First-principles data

r2SCAN molecular dynamics predicts that the recoil ejection of AlF from the surface of rearranged form of amorphous Al2O3 with F, then modified (O replaced by 2 F: 0.9 per nm²) (kick along the outward normal to the group AlF as a whole with ligands that it shared with its neighbours, which has 3 Al-O, 1 Al-F and 1 F-Al bonds to the surface and whose Al lies 3.95 Å below the highest atom, 1.11 nm² cell at 0 K, one trajectory after a recoil of 27.5 eV) (remark: a learned potential made the glass) has a kinetic energy of the AlF along the normal (at 5.09 fs) of 24.77 eV, a kinetic energy of the AlF along the normal (at 10.61 fs) of 18.89 eV, a kinetic energy of the AlF along the normal (at 16.87 fs) of 12.31 eV, a kinetic energy of the AlF along the normal (at 23.86 fs) of 8.23 eV, a kinetic energy of the AlF along the normal (at 33.2 fs) of 5.97 eV and a kinetic energy of the AlF along the normal (at 43.93 fs) of 4.79 eV.